tantalum manganese aluminum boride (Ta2Mn5AlB2) in P4/mbm, no. 127 | DFT-r2SCAN | nearest neighbours (Mn–B): 2.13 Å | nearest neighbours (Ta–B): 2.49 Å | nearest neighbours (Mn–Al): 2.54 Å
cerium palladium sulfide (Ce3PdS6) in Cmc2_1, no. 36 | DFT-r2SCAN | nearest neighbours (Pd–S): 2.38 Å | nearest neighbours (Ce–S): 2.73 Å
C15H8O7S in P-1 | r2SCAN+rVV10 | nearest neighbours (C–H): 1.08 Å | nearest neighbours (C–O): 1.23 Å | nearest neighbours (C–C): 1.34 Å | nearest neighbours (O–S): 1.42 Å
yttrium iron nickel germanide (YFeNiGe2) in I-4m2, no. 119 | DFT-r2SCAN | nearest neighbours (Fe–Ge): 2.36 Å | nearest neighbours (Ni–Ge): 2.36 Å | nearest neighbours (Y–Ge): 3.14 Å
Na2CrHfS4 in P2/m | DFT-r2SCAN | nearest neighbours (Cr–S): 2.49 Å | nearest neighbours (Hf–S): 2.54 Å | nearest neighbours (Na–S): 2.77 Å
calcium molybdenum ruthenium phosphide (CaMoRuP2) in I-4m2, no. 119 | DFT-r2SCAN | nearest neighbours (Mo–P): 2.37 Å | nearest neighbours (Ru–P): 2.37 Å | nearest neighbours (Ca–Mo): 3.20 Å
radium actinium niobium oxide (Ra2AcNbO6) in C2/m, no. 12 | DFT-r2SCAN | nearest neighbours (Nb–O): 2.01 Å | nearest neighbours (Ac–O): 2.47 Å | nearest neighbours (Ra–O): 2.81 Å
Ni7Ir3 in C2/m | DFT-r2SCAN | nearest neighbours (Ni–Ni): 2.50 Å | nearest neighbours (Ni–Ir): 2.51 Å
calcium ruthenium platinum silicide (CaRuPtSi2) in I-4m2, no. 119 | DFT-r2SCAN | nearest neighbours (Pt–Si): 2.40 Å | nearest neighbours (Ru–Si): 2.40 Å | nearest neighbours (Ca–Si): 3.16 Å
potassium strontium yttrium iodide (KSr2YI8) in P2/m, no. 10 | r2SCAN+rVV10 | nearest neighbours (Y–I): 3.01 Å | nearest neighbours (Sr–I): 3.20 Å | nearest neighbours (K–I): 3.33 Å
Ni12IrCu3 in P4/mmm | DFT-r2SCAN | nearest neighbours (Ni–Cu): 2.46 Å | nearest neighbours (Ni–Ni): 2.47 Å | nearest neighbours (Ni–Ir): 2.50 Å
radium zinc arsenide (Ra2ZnAs2) in Ibam, no. 72 | r2SCAN+rVV10 | nearest neighbours (Zn–As): 2.60 Å | nearest neighbours (Ra–Zn): 3.33 Å
Sc-Mg-Zn compound Sc2Mg3Zn2 in Cmmm, no. 65 | DFT-r2SCAN | nearest neighbours (Zn–Zn): 2.56 Å | nearest neighbours (Mg–Zn): 2.77 Å | nearest neighbours (Sc–Zn): 2.86 Å | nearest neighbours (Mg–Mg): 3.16 Å
Ca-Cu-In compound Ca12Cu5In in Immm, no. 71 | DFT-r2SCAN | nearest neighbours (Cu–Cu): 2.43 Å | nearest neighbours (Ca–Cu): 2.98 Å | nearest neighbours (Ca–In): 3.48 Å
Sr-Pd-Au-Sn compound Sr2PdAu4Sn3 in P-4m2, no. 115 | DFT-r2SCAN | nearest neighbours (Au–Sn): 2.66 Å | nearest neighbours (Pd–Au): 2.76 Å | nearest neighbours (Sr–Au): 3.47 Å
strontium magnesium germanide (SrMgGe) in P4/nmm, no. 129 | DFT-r2SCAN | nearest neighbours (Mg–Ge): 2.82 Å | nearest neighbours (Sr–Ge): 3.33 Å
barium scandium germanide (BaScGe) in P4/nmm, no. 129 | DFT-r2SCAN | nearest neighbours (Sc–Ge): 2.80 Å | nearest neighbours (Ba–Ge): 3.50 Å
CsTlCaCl6 in P312 | r2SCAN+rVV10 | nearest neighbours (Tl–Cl): 2.61 Å | nearest neighbours (Ca–Cl): 2.73 Å | nearest neighbours (Cs–Cl): 3.43 Å
calcium yttrium gold silicide (CaYAuSi3) in Fmmm, no. 69 | DFT-r2SCAN | nearest neighbours (Si–Si): 2.32 Å | nearest neighbours (Au–Si): 2.39 Å | nearest neighbours (Ca–Si): 3.14 Å | nearest neighbours (Y–Si): 3.17 Å
thallium magnesium nickel fluoride (Tl2MgNiF6) in Fm-3m, no. 225 | r2SCAN+U | nearest neighbours (Mg–F): 2.03 Å | nearest neighbours (Ni–F): 2.05 Å | nearest neighbours (Tl–F): 2.89 Å
SrYb2(PO4)2·2H2O in C2/m, no. 12 | DFT-r2SCAN | nearest neighbours (H–O): 0.97 Å | nearest neighbours (P–O): 1.53 Å | nearest neighbours (Yb–O): 2.34 Å | nearest neighbours (Sr–O): 2.54 Å
vanadium cobalt arsenide (V6CoAs) in Pm-3, no. 200 | DFT-r2SCAN | nearest neighbours (V–V): 2.29 Å | nearest neighbours (V–Co): 2.60 Å | nearest neighbours (V–As): 2.63 Å
Au4InSnSb2 in I4/mmm | DFT-r2SCAN | nearest neighbours (Au–In): 2.84 Å | nearest neighbours (Au–Sb): 2.84 Å | nearest neighbours (Au–Sn): 2.84 Å
C18H20N4O8 in P-1, no. 2 | r2SCAN+rVV10 | nearest neighbours (H–N): 1.02 Å | nearest neighbours (C–H): 1.08 Å | nearest neighbours (O–N): 1.23 Å | nearest neighbours (C–O): 1.24 Å | nearest neighbours (C–C): 1.38 Å